Calculated properties

Ni3Pd13Te2 (C2/m, #12)
functional: r²SCAN
density: 11.04 g/cm³
energy above competing phases: 33 meV/atom
cohesive energy: 4.10 eV/atom
states at Fermi level: 0.59 per eV per atom

ScZr3N5 (Cmcm, #63)
functional: r²SCAN
density: 5.93 g/cm³
energy above competing phases: 27 meV/atom
cohesive energy: 6.87 eV/atom

Al2Te3 (P3m1, #156)
functional: r2SCAN+rVV10
density: 4.87 g/cm³
cohesive energy: 3.49 eV/atom
measured: Al2Te3 (defect wurtzite): density 4.5 g/cm³; Al2Te3 (phase not stated): cohesive energy 3.36 eV per atom (heats of formation)

SmAgUO5 (P21/c, #14)
functional: r²SCAN
density: 7.97 g/cm³
energy above competing phases: 15 meV/atom